Q: What does GGA-PBEsol give for Ag₃NbSeTe₃ (space group No. 160)?
A: The CBM effective mass is 1.02 m0.